First-principles data

HSE run on monoclinic HfO2 (space group P21/c), Br on O's site, in its lowest form at each charge (remark: not checked against measurements) finished: relaxation volume ΔV_rel of the +3 charge state, Fermi energy at the valence band edge = 12.4 Å³, Ω_rel for q = +3 with EF at the conduction-band minimum = 12.6 Å³, ∂E^f/∂ε_biax, (001) plane, tensile ε > 0, q = +3, EF = VBM = -203 meV/%, linear coefficient of E_f(ε) for uniaxial stress in the [100] direction, ε > 0 in tension, charge state +3, εF at the VBM = -23 meV/%
HSE run on interstitial H in a non-crystalline In-Ga-Zn mixed oxide (In:Ga:Zn = 2:3:1 by moles of metal), avg. over sites (remark: a learned potential made the glass; not checked against measurements; the RPA puts such levels lower in energy; some of its traps are shallow in r2SCAN, and may ionise in a larger cell) finished: transition level (−/+) below Ec = -0.63 eV, (+1/-1) charge transition level below the conduction band minimum, after any downhill hop in each charge state = -0.61 eV
rev-vdW-DF2 run on Co(CH3N(CH2)CH2CH2N(CH3)CH3)Cl2* → CoCl2* + CH3N(CH2)CH2CH2N(CH3)CH3* on the Al/Co-terminated CoAl(110) surface (remark: this method puts whole depositions too far uphill) finished: reaction energy relative to isolated adsorbed species, without coadsorbate interactions = -0.09 eV
scalar-relativistic MP2 run on an isolated pair of neutral Cu and Ir atoms, lowest electronic state found, classical scattering by the repulsive part of the potential, by centre-of-mass energy (remark: not checked against measurements) finished: MTCS at 100 eV = 4.24 Å²
r²SCAN run on amorphous InGaZnO4 with one O atom replaced by F, original O coordination: 1 Ga at 1.86 Å, 1 In at 2.17 Å, 2 Zn at 2.18 and 2.19 Å, electron chemical potential at the CBM, referred to half a molecule each of F2 and O2 (remark: a learned potential made the glass; not checked against measurements; one site in one model) finished: energy of formation for charge state +1 = -1.11 eV
LAK on r2SCAN geometries run on non-crystalline In-Ga oxide of metal composition In:Ga = 1:2, Ga atom (bonded to 4 O; to 5 O without the defect; 2.19 Å from the defect) at an O vacancy (charge 0; the missing O was bonded to 2 In and 2 Ga; nearest metals Ga at 1.8 Å, In at 1.8 Å, Ga at 2.2 Å, In at 2.8 Å and Ga at 3.5 Å) (remark: such values missed their lab check; a learned potential made the glass; includes a lasting rearrangement of the glass; the sign means little, as η is near 1) finished: ⁷¹Ga QCC (C_Q) = 14.3 MHz
PBEsol ΔSCF on r2SCAN+rVV10 geometries run on bare Si(100) in the p(2×2) buckled-dimer reconstruction, C atom (bonded to 3 H and C) of intact adsorbed BuSH, surface concentration Γ = 0.85 nm⁻² (remark: not checked against measurements) finished: core-level C 1s binding-energy shift (relative to C bonded to 3 H and C in gaseous BuSH) = -0.98 eV
HSE06 on r2SCAN geometries run on non-crystalline In-Zn oxide of metal composition In:Zn = 1:3, O atom (bonded to 4 Zn; 3.98 Å from the defect) at an O vacancy (charge +2; the missing O was bonded to 1 In and 4 Zn; nearest metals Zn at 2.0 Å, Zn at 2.0 Å, In at 2.3 Å, Zn at 2.8 Å and Zn at 2.9 Å) (remark: such values missed their lab check; a learned potential made the glass) finished: nuclear quadrupole coupling constant C_Q of ¹⁷O = -3.86 MHz
PBE0-D3(BJ)//ωB97X-D3(BJ) run on gas-phase dissociative ionization e⁻ + MoCp2Cl → MoCpCl⁺ + Cp + 2 e⁻ (remark: not checked against measurements) finished: thermochemical threshold Eth(0 K) = 9.99 eV
optB88-vdW//PBE0-D3(BJ) run on gas-phase reaction SiH3Cl → SiH2Cl + H (remark: not checked against measurements) finished: reaction enthalpy ΔrH at T = 298 K = 371.8 kJ/mol
harmonic transition-state theory on rev-vdW-DF2 run on the reaction AlH(Me-amd)* → AlH* + Me-amd* on Al-terminated RuAl(100), Me-amd: N,N'-dimethylacetamidinate (remark: this method missed its lab check on barriers) finished: log10 of the forward rate coefficient in s⁻¹ at 200 °C = 11.0, log10 of the forward rate coefficient in s⁻¹ at 300 °C = 11.3, log10 of the forward rate coefficient in s⁻¹ at 400 °C = 11.6, common logarithm of the rate constant of the back reaction in s⁻¹ per site, at 300 °C and unit coverages = 10.1
RPBE//rev-vdW-DF2 run on the reaction HCOOH* → CHOH* + O* on Ir(111) precovered with 11.6 F per nm², 1.03 nm² cell (remark: not checked against measurements) finished: reaction energy relative to isolated adsorbed species, without coadsorbate interactions = 0.61 eV
r2SCAN ΔSCF run on amorphous In-Ga-Zn-O (In:Ga:Zn = 3:1:2), In atom (neighbours O at 2.08, 2.10, 2.12, 2.18 and 2.19 Å; nearest metal Zn at 3.04 Å), defect-free quenched configuration #6 (remark: not checked against measurements; a learned potential made the glass) finished: In 3d core-level binding energy shift relative to the In average in the defect-free film = -0.15 eV
r2SCAN+rVV10 run on α-quartz SiO2(0001) with a geminal silanol density of 9.7 nm⁻², etch step (*O)2SiF2 + CF4(g) → (*O)SiF3 + *OCF3 (CF4 breaking the Si-O back bond), supercell cross-section 1.44 nm² finished: barrier ZPE correction (referenced to the adsorbed initial state) = 0.00 eV, change in zero-point energy from the separated reactants to the transition state = 0.01 eV, vibrational zero-point correction to ΔE_ads of the unreacted molecule = 0.01 eV, ΔE_ZPE for forming the product from the separated reactants = 0.05 eV
PBE0-D3(BJ)//ωB97X-D3(BJ) run on gas-phase abstraction Cu(iPr-amd) + CH3 → Cu(CH3CH(CH3)NC(CH2)NCH(CH3)CH3) + CH4, iPr-amd: N,N'-diisopropylacetamidinate (remark: the same calculation in ωB97M-V missed its lab check on transition metals' reaction enthalpies) finished: enthalpy change of the reaction at 298 K = -38.1 kJ/mol
ωB97M-V//ωB97X-D3(BJ) run on gas-phase electron-impact dissociative ionization RhF2(OH) + e⁻ → F⁺ + RhF(OH) + 2e⁻ (remark: not checked against measurements) finished: thermochemical threshold Eth(0 K) = 20.26 eV